DFT results

O2Sr in I4/mmm, tetragonal by an optimally tuned hybrid with spin-orbit coupling => calculated VBM–CBM gap 6.44 eV
MgSiO3 in Pbca by hybrid DFT (HSE06) => calculated VBM–CBM gap 6.77 eV [experimental value: band gap = 8.8 eV (enstatite, 300 K, normal-incidence specular reflectance)]
GeO5PbSr in C2/c, monoclinic by hybrid DFT (HSE06) => calculated VBM–CBM gap 2.82 eV
FeGe3S8F48 in C2/m by hybrid DFT (HSE06) => calculated VBM–CBM gap 2.55 eV
LuO4W in P2/c, monoclinic by hybrid DFT (HSE06) => calculated VBM–CBM gap 1.58 eV
LiCr(CO3)2 in R-3 by r2SCAN+U => calculated VBM–CBM gap 3.35 eV
Al2GeTe in I-42d, tetragonal by QSGW => calculated VBM–CBM gap 2.10 eV
Pd5Pt3 in R-3m by DFT (r2SCAN) => calculated VBM–CBM gap 0.00 eV
Tl3TaSe4 in I-43m by DD-RSH-CAM with spin-orbit coupling => calculated VBM–CBM gap 2.71 eV
luzonite Ga3AlAs4 in P-43m by hybrid DFT (HSE06) => calculated VBM–CBM gap 1.66 eV [experimental value: Ga0.75Al0.25As (alloy, F-43m): band gap = 1.81 eV (film, 300 K, direct, reflectivity)]
K2HgGeTe4 in I-42m by DFT (r2SCAN) => calculated VBM–CBM gap 0.60 eV
Bi2ZrO5 in Pnma by evGW0 => calculated VBM–CBM gap 2.68 eV
AlO48Sr16Ta8Y7 in I4/m, tetragonal by hybrid DFT (HSE06) => calculated VBM–CBM gap 5.35 eV
Bi7O72V24Y in C2, monoclinic by hybrid DFT (HSE06) => calculated VBM–CBM gap 3.94 eV
Cu8CoMn7O16 in P-1 by r2SCAN+U => calculated VBM–CBM gap 0.00 eV
O3Sr in Aea2, orthorhombic by r2SCAN+rVV10 => calculated VBM–CBM gap 2.85 eV